According to ωB97M-V//r2SCAN+rVV10 with a CCSD(T) cluster correction, the etch step (*O)3SiF + HF(g) + HF(g) → (*O)2SiF2 + *OH + HF(g) (HF breaking the Si-O back bond, with a second HF as the proton's relay) on α-cristobalite SiO2(101) with 4.9 single silanols per nm² (1.63 nm² cell) (remark: not checked against measurements) has a co-adsorption energy of both molecules before reaction (negative if bound) of -1.12 eV, a reaction energy (from the separated reactants to the separated products) of 0.17 eV and a reaction energy (from the separated reactants to the adsorbed products, before desorption) of -0.17 eV. According to RPBE//r2SCAN+rVV10, the etch step *TiF2 + *O + HF(g) + H2O(g) → *TiF2-F + *O-H + H2O(g), where F is shared with Ti (HF splitting its H-F bond over TiF2 and O, with H2O as the proton's relay) on fluorinated anatase TiO2(101), with 5.2 terminal F and 5.2 bridging F per nm² (surface area of 1.16 nm² per cell) (remark: not checked against measurements) has a co-adsorption energy of both molecules before reaction (negative if bound) of 0.01 eV and a reaction energy (from the separated reactants to the separated products) of 1.29 eV. According to HSE06-D3(BJ)//r2SCAN+rVV10, the etch step (*N)2(*NH)SiF + HF(g) + HF(g) → (*N)2SiF2···*NH2 + HF(g) (HF adding across the Si-N back bond (to *NH), with a second HF as the proton's relay) on amorphous Si3N4 surface with 4.3 F/nm² and 4.3 NH/nm² (reactive Si (initial bond lengths to F, N, N, N of 1.59, 1.69, 1.80, 1.84 Å), 1.16 nm² supercell) (remark: not checked against measurements; one patch of a glass that a learned potential made; one site of one small amorphous model; the surface is metastable, as it has a lower form) has a co-adsorption energy of both molecules before reaction (negative if bound) of -1.07 eV. According to HSE06-D3(BJ)//r2SCAN+rVV10, the etch step (*GeH)(*Si)2Si(OH) + H2O(g) + H2O(g) → (*GeH)(*Si)Si(OH)2 + *SiH + H2O(g) (H2O breaking the Si-Si back bond, with a second H2O as the proton's relay) on Si0.5Ge0.5(100)-(2×1), with one H on each dimer atom (at the Si that starts bonded to O at 1.66, Si at 2.35, Si at 2.36 and Ge at 2.47 Å, whose 2.36 Å bond breaks, 1.22 nm² cell) (remark: not checked against measurements; one random arrangement of the alloy) has a co-adsorption energy of both molecules before reaction (negative if bound) of -0.90 eV, a reaction energy (from the separated reactants to the separated products) of -0.31 eV, a reaction energy (from the separated reactants to the adsorbed products, before desorption) of -0.68 eV and a desorption energy of the gaseous product of 0.37 eV. According to HSE06-D3(BJ)//r2SCAN+rVV10 with a ωB97M-V cluster correction, the etch step (*Si)3Si(OH) + H2O(g) + H2O(g) → (*Si)2Si(OH)2 + *SiH + H2O(g) (H2O breaking the Si-Si back bond, with a second H2O as the proton's relay) on Si(111) surface with each topmost Si atom capped by a single OH (simulation cell of 1.15 nm²) (remark: not checked against measurements) has a co-adsorption energy of both molecules before reaction (negative if bound) of -1.61 eV, a reaction energy (from the separated reactants to the separated products) of -0.32 eV and a reaction energy (from the separated reactants to the adsorbed products, before desorption) of -1.06 eV. At the HSE06-D3(BJ)//r2SCAN+rVV10 level, the etch step *AlF2 + *O + HF(g) + H2O(g) → *AlF2-F + *O-H + H2O(g), where F is shared with Al (HF splitting its H-F bond over AlF2 and O, with H2O as the proton's relay) on amorphous Al2O3 with 7.2 F per nm² (at a site with one Al that starts bonded to F at 1.65, F at 1.72, O at 1.79 and O at 1.82 Å, 1.11 nm² cell) (remark: not checked against measurements; one patch of a glass that a learned potential made; one site of one small amorphous model; the surface is metastable, as it has a lower form) shows a co-adsorption energy of both molecules before reaction (negative if bound) of -2.15 eV. At the r2SCAN+rVV10 level, the etch step (*Ge)2(*GeH)Ge(OH) + HF(g) + HF(g) → (*Ge)2GeF(OH) + *GeH2 + HF(g) (HF breaking the Ge-Ge dimer bond, with a second HF as the proton's relay) on Ge(100)-(2×1) saturated with coadsorbed OH and H (one of each per dimer, OH in a same-side arrangement along the row) (at the Ge coordinated before reaction to one O (1.80 Å) and three Ge (2.44, 2.45, 2.51 Å), the 2.51 Å bond breaking, 1.28 nm² cell) (remark: not checked against measurements) shows a co-adsorption energy of both molecules before reaction (negative if bound) of -1.70 eV, a reaction energy (from the separated reactants to the separated products) of -0.56 eV, a reaction energy (from the separated reactants to the adsorbed products, before desorption) of -1.02 eV and a desorption energy of the gaseous product of 0.46 eV. At the r2SCAN+rVV10 level, the etch step *ZnF2 + *O + HF(g) + H2O(g) → *ZnF2-F + *O-H + H2O(g), where F is shared with Zn and Zn (HF splitting its H-F bond over ZnF2 and O, with H2O as the proton's relay) on fluorinated wurtzite ZnO(0001), with 5.6 bridging F per nm² (1.08 nm² cell) (remark: not checked against measurements; the polar slab has an unscreened field) shows a co-adsorption energy of both molecules before reaction (negative if bound) of -2.18 eV and a reaction energy (from the separated reactants to the separated products, at the best site found) of -1.03 eV. At the RPBE//r2SCAN+rVV10 level, the etch step *Ta + *OH + HF(g) + NH3(g) → *Ta-F + H2O(g) + NH3(g) (HF turning OH into H2O, with NH3 as the proton's relay) on amorphous Ta2O5 surface with a coverage of 4.7 OH/nm² (at a site with one Ta that starts bonded to O at 1.88, O at 1.89, O at 1.90, O at 1.91 and O at 2.05 Å, 1.27 nm² cell) (remark: not checked against measurements; one patch of a glass that a learned potential made; the surface is metastable, as it has a lower form) shows a co-adsorption energy of both molecules before reaction (negative if bound) of -0.98 eV, a reaction energy (from the separated reactants to the separated products) of -0.49 eV, a reaction energy (from the separated reactants to the separated products, at the best site found) of -0.61 eV and a reaction energy (from the separated reactants to the adsorbed products, before desorption) of -1.21 eV. According to r2SCAN+rVV10, the etch step (*C)SiF3 + HF(g) + H2O(g) → *CH + H2O(g) + SiF4(g) (HF breaking the last Si-C back bond, with H2O as the proton's relay; once the site has reacted with 2 HF) on 4H-SiC(0001):H (1 H per top Si) (simulation cell of 0.98 nm²) (remark: not checked against measurements; on the hexagonally stacked one of this polytype's two terraces) has a co-adsorption energy of both molecules before reaction (negative if bound) of -0.75 eV.